| compound | symmetry | method | remark | result |
|---|---|---|---|---|
| tetragonal Os2ErSi2 | I4/mmm | r2SCAN | - | SC gap with 4f magnetism ignored 0.020 meV; London penetration length excluding 4f moments 48 nm; coherence length ξ neglecting 4f moments 4200 nm; γ (with electron-phonon mass enhancement) 8.0 mJ/(K² mol of formula units); N_↑(EF) + N_↓(EF) 0.50 per eV per atom; unscreened plasma frequency 4.8 eV |
| Hg3BeS4 | I-42m | r2SCAN | signs depend on the cell's orientation | electronic EO coefficient r41^el 3.44 pm/V; electronic EO coefficient r63^el 3.31 pm/V |
| CrGeWO6 | P42nm | r2SCAN+U | - | vibrational free energy at 50 K 79 meV/atom; vibrational free energy at 100 K 78 meV/atom; vibrational free energy at 200 K 72 meV/atom; vibrational free energy at 298 K 60 meV/atom; vibrational free energy at 600 K -10 meV/atom; vibrational free energy at 1000 K -158 meV/atom |
| cubic Cd4TeSe3 | P-43m | r2SCAN+rVV10 and r2SCAN | signs depend on the cell's orientation | piezoelectric charge coefficient d14 -8.6 pC/N |